Compound  Space group  System  Theory  Remark  Result
bixbyite diindium trioxide  -  complex of a F interstitial defect and a Ge atom occupying an In lattice site, charge +1, spin 1/2, on the In site with 6 O at a mean 2.18 Å, about C1 symmetry, nucleus: In with 6 O at 2.12 to 2.28 Å, 3.55 Å from the atom with the most spin  r2SCAN on HSE06 geometries  a lower, rearranged state exists  quadrupole coupling eQVzz/h of ¹¹⁵In 138 MHz; net spin on the atom (in its Voronoi cell) -0.002 electrons
InGaZnO$_{4}$ (indium gallium zinc oxide)  P2/m  In vacancy, Ga and Zn ordered in rows, charge 0, spin 1/2, on the In site with 6 O at a mean 2.19 Å, about C1 symmetry, nucleus: In with 6 O at 2.08 to 2.39 Å, 3.13 Å from the atom with the most spin  HSE06  the state is in doubt  quadrupole coupling eQVzz/h of ¹¹⁵In 209 MHz; field-gradient asymmetry η 0.45; net spin on the atom (in its Voronoi cell) -0.001 electrons; net s spin on the atom (in its PAW sphere) -0.001 electrons; net p spin on the atom (in its PAW sphere) -0.001 electrons